Formula & Case & Method & Remark & Result \\
\hline
TaN(001)/monoclinic HfO2(001)/TaN(001) & Al on Ta's site (0.3 Å outside the electrode's outer plane; nearest its centre are Al at 0.0 Å, O at 1.8 Å and N at 1.8 Å) in a stack & PBEsol on r2SCAN geometries & atoms' shifts narrowly missed their lab check; one small model of the interface; the stack has a lower, rebuilt form; includes a wider rearrangement of the stack & defect-induced Hf 4f BE shift in the initial-state approximation (one atom, 3.4 Å from the defect center) 0.33 eV; defect-induced Ta 4f BE shift in the initial-state approximation (one atom, 3.4 Å from the defect center) 0.09 eV; defect-induced Ta 4f BE shift in the initial-state approximation (one atom, 3.5 Å from the defect center) 0.28 eV; defect-induced O 1s BE shift in the initial-state approximation (one atom, 3.6 Å from the defect center) 0.02 eV \\
cubic strontium titanium oxide & substitutional Ce on the Sr site (Ce(Sr)) & r2SCAN with HSE06 band edges & such peaks were too low in GaN; not checked against measurements & emission peak energy for radiative hole capture in charge state +1 1.17 eV \\
TiN/o-ZrO2/TiN stack in short circuit ((001)-oriented Pca2_1 film, Ti-terminated (111) electrodes) & 8 cation planes thick, rock-salt TiN strained to fit the film, abrupt single-domain model, polarization counted from cubic fluorite, with 1/2 F added for each outermost cation at its top interface, polarized away from the top interface & RPBE on r2SCAN+rVV10 geometries & not checked against measurements; includes any change in the interface's reconstruction & energy change from the stoichiometric interface (relative to F2 at 0 K, uncorrected) -3.93 eV per F added \\
reaction Ni(Me-amd)2* → Ni(Me-amd)* + Me-amd* on Al/Ni-terminated NiAl(110) precovered with 12.2 Al per nm² & 1.64 nm² cell, Me-amd: N,N'-dimethylacetamidinate & harmonic transition-state theory on r2SCAN+rVV10//rev-vdW-DF2 & the same calculation in rev-vdW-DF2 missed its lab check on clean surfaces' barriers; the surface itself rearranges; an adsorbed state may be short-lived; the barrier may be far too high, as the top wasn't joined to the reactant; no saddle, as the path falls straight to the products; may be too fast, as any rise to the separated fragments isn't counted; further bonds break past the saddle & log₁₀ of the forward rate constant kf (s⁻¹) at 200 °C 5.7; log₁₀ of the forward rate constant kf (s⁻¹) at 300 °C 6.5; log₁₀ of the forward rate constant kf (s⁻¹) at 400 °C 7.1 \\